DFT results

1. orthorhombic CdBeSSe [Pmn2_1]: DFT-r2SCAN electron effective mass 0.24 m_e
2. Ba3Sr [P4/mmm]: WC volume 51.9 Å³/atom
3. monoclinic Ge6S2SeTe3 [C2/m]: DFT-PBEsol shear modulus (Hill average) 43.73 GPa, Young's modulus (Hill average) 106.3 GPa, Poisson's ratio (Hill average) 0.215, longitudinal speed of sound in a polycrystal 4.530 km/s, transverse speed of sound in a polycrystal 2.729 km/s, elastic Debye temperature 317.5 K
4. orthorhombic Cu2CdSnS2Te2 [Fmm2]: DFT-HSE06 calculated band gap 0.54 eV
5. Sn2S3 [P-3m1], on the lattice of Sn2Se3: r2SCAN+rVV10 (remark: without LO-TO splitting) highest zone-center phonon 264 cm-1
6. tetragonal RbGaF4 [P4/mmm]: DFT-r2SCAN (remark: doubtful: two programs disagree under PBEsol) volume 15.4 Å³/atom
7. tetragonal W3Mo3Ru2 [P-4m2]: PET-OMat-S (machine-learned potential) formation energy 0.23 eV/atom
8. trigonal CaBiAsO6 [P312], (11-20)-plane biaxial strain: -1%: MACE-MPA-0+D3(BJ) (machine-learned potential) volume 13.1 Å³/atom
9. hexagonal NaBeBi [P6_3/mmc]: PET-OMat-S+D3(BJ) (machine-learned potential) (remark: without LO-TO splitting) highest zone-center phonon 493 cm-1
10. tetragonal Ba2AuSb [P4/mmm]: PET-OMat-S (machine-learned potential) formation energy -0.85 eV/atom
11. tetragonal AlPb [P4/mmm]: PET-OMAD-S (machine-learned potential) volume 24.1 Å³/atom
12. monoclinic HfZrNiS4 [Cm], (001)-plane biaxial strain: +2%: vdW-DF-cx (remark: doubtful: the gap is so narrow that the bands may be crossed or inverted) calculated smallest direct gap 0.141 eV
13. orthorhombic In5NP3As [Imm2]: DFT-PBEsol bulk modulus 72 GPa
14. hexagonal KLaO2 [P6_3/mmc]: DFT-PBEsol (remark: doubtful) electron effective mass 0.99 m_e
15. YInO3 [Pnma], +1.5% shear strain between [001] and [010]: DFT-r2SCAN static dielectric constant 36.0 [experiment: unstrained YInO3 (hexagonal, P63cm): static permittivity = 10 (298 K, impedance analysis)]
16. rhombohedral RbLi2SbBr6 [R-3], (0001)-plane biaxial strain: +0.8%: DFT-r2SCAN energy relative to the unstrained cell 0.457 meV/atom, mean in-plane stress, positive in tension 0.261 GPa